According to TASK, a vacant O site with nitrogen introduced, located close to where amorphous Al2O3 meets the (001) face of bixbyite In2O3 (2.4 Å past interface 1 into the bixbyite In2O3) (remark: one site in one model; a metastable level in HSE06; includes a wider rearrangement of the stack; the same calculation in HSE06 missed its lab check) has a transition level above valence band of bixbyite In2O3 (+2/+1) of 0.92 eV.